Calculated properties

formula & symmetry & case & experimental value & theory & remark & result \\
\hline
zirconium titanium nitride (ZrTiN$_2$) & P4/mmm, no. 123 & - & - & WC & - & calculated VBM–CBM gap 0.0 eV \\
Si$_3$C & R3m, no. 160 & -4.5% [1-100] uniaxial strain & - & DFT (LDA) & - & near-Fermi-level density of states (DOS, window half-width ≈ 0.2 eV) 0.230 states/eV per atom; mean Fermi speed 8.846 10⁵ m/s; strain energy E$_s$ 12.05 meV per atom; longitudinal stress in uniaxial tension (+) or compression (−) -6.922 GPa \\
Au4CuIn2Sn & Pmm2 & at 16 GPa & - & DFT (LDA) & - & near-Fermi-level density of states (DOS, window half-width ≈ 0.2 eV) 0.302 states/eV per atom \\
tungsten sulfide (WS$_2$) & P6$_3$/mmc, no. 194 & fixed WSe$_2$ cell & unstrained WS2 (P63/mmc): band gap 1.35 eV (indirect, bulk) & DFT (r2SCAN) & - & calculated VBM–CBM gap 0.7 eV \\
Sb$_2$SeTe$_2$ & - & two-dimensional crystal & - & DFT (r2SCAN) & - & calculated VBM–CBM gap 1.0 eV \\
hafnium selenide (HfSe$_2$) & Pa-3, no. 205 & - & - & PET-MAD-S 1.6+D3(BJ) (machine-learned potential) & - & G$_{VRH}$ 41.47 GPa; E$_{VRH}$ 109.5 GPa; E − E_1T 267.9 meV per atom \\
GaVC2 & P3m1 & -2.25% uniaxial strain along [0001] & - & MACE-MPA-0+D3(BJ) (machine-learned potential) & - & mean atomic volume 12 A^3/atom \\
SnSiO$_4$ & I-4, no. 82 & fixed GeSiO$_4$ cell & - & PW91 & doubtful & hole effective mass (harmonic mean over directions) 3.466 m_0 \\
MgCd$_2$SeTe$_2$ & P3m1, no. 156 & -1.6% [1-100] uniaxial strain & - & DFT (PBEsol) & without LO-TO splitting & highest-frequency Γ mode without LO–TO splitting 247 cm-1 \\
molybdenum vanadium oxide (MoV$_3$O$_8$) & C2/m, no. 12 & +0.75% isotropic strain within the (001) plane & - & DFT (r2SCAN) & - & near-Fermi-level density of states (DOS, window half-width ≈ 0.4 eV) 0.418 states/eV per atom; spin polarization near the Fermi level 94.98 %; largest on-site spin moment 1.218 μB; strain energy E$_s$ 1.035 meV per atom; mean in-plane stress σ$_∥$ (positive = tensile) 2.238 GPa \\
Sn$_5$ZnSSe$_5$ & Pm, no. 6 & - & - & PET-OMat-S (machine-learned potential) & - & bulk modulus 19 GPa \\
aluminum gallium antimonide (AlGa$_2$Sb$_3$) & P3m1, no. 156 & - & - & DFT (r2SCAN) & - & mean NN distance 2.661 Å; unit cell dimension a 4.351 Å; unit-cell edge length c 10.65 Å; average Sb-site bond length (4 nearest neighbors) 2.664 Å \\
rock-salt ScN & - & at p = 20 GPa & ScN (rock-salt, Fm-3m) at ambient pressure: smallest direct gap 2.1 eV & rSCAN & doubtful: the gap is so narrow that the bands may be crossed or inverted & calculated lowest direct band-gap energy E$_{dir}$ 1.098 eV \\
cadmium magnesium antimonide (CdMg$_5$Sb$_4$) & P-42m, no. 111 & - & - & BLYP & doubtful: it includes the strain energy of another functional's geometry & formation enthalpy -0.3 eV/atom \\
Ga$_2$NP & Pmc2$_1$, no. 26 & - & - & PET-MAD-S 1.6 (machine-learned potential) & - & bulk modulus 119 GPa \\
sodium lanthanum titanium oxide (NaLaTi$_2$O$_6$) & I-42m, no. 121 & at p = 4 GPa & - & DFT (PBEsol) & - & calculated VBM–CBM gap 2.1 eV \\
Rb6GaAlO6 & Cm & - & - & MACE-MPA-0 (machine-learned potential) & - & formation enthalpy -1.8 eV/atom \\
InAlO3 & Imma & - & - & DFT (PBE) & - & calculated lowest direct band-gap energy E$_{dir}$ 1.756 eV \\
I-AuBr & I41/amd & +1% biaxial strain in the (110) plane & - & PBE+D3(BJ) & - & (110) out-of-plane strain -1.727 % \\
GeSi$_4$C$_5$ & R3m, no. 160 & - & - & SCAN & - & calculated VBM–CBM gap 0.0 eV \\
MgS & P63mc & - & - & DFT (PBEsol) & - & CBM effective mass 0.25 m_0 \\
lithium titanium oxide (LiTiO$_2$) & R-3m, no. 166 & fixed LiAlO$_2$ cell & - & DFT (PBEsol) & - & calculated VBM–CBM gap 0.0 eV \\
In$_3$GaNSb$_3$ & Amm2, no. 38 & - & - & DFT (r2SCAN) & - & formation enthalpy 0.0 eV/atom \\
trigonal Se & P3121 & - & density 4.81 g/cm³ (gray (metallic), hexagonal, 293 K), a = 4.366, c = 4.954 Å (gray hexagonal) & DFT (PBE) & - & ρ$_{calc}$ 4.527 g/cm³; mean NN distance 2.406 Å; unit-cell edge length c 5.055 Å; average Se-site bond length (2 nearest neighbors) 2.406 Å \\